Computed values

Calculations on ScIn3S6 in R32 (R32 order with 50% unlike pairs) with vdW-DF-cx (remark: doubtful: it includes the strain energy of another functional's geometry) yield an E − E(R3 ordering) of 2.632 meV per atom.
Calculations on MgHf3C in Pm-3m, cubic with HSE06 (remark: doubtful: it includes the strain energy of another functional's geometry) yield a formation energy of -0.39 eV/atom.
Calculations on Y3LuS4Te2 in P-1, triclinic (P-1 order with 43% unlike pairs) with r2SCAN yield an electron effective mass m* of 0.41 m_0.
Calculations on MnPd6In in Cmcm, orthorhombic with PBEsol yield a DOS near EF (about ±0.4 eV) of 0.796 states/eV per atom, a spin polarisation near the Fermi level of 6.87 %, a maximum local spin moment of 3.955 μB and an E − E(I4mm ordering) of 7.779 meV per atom.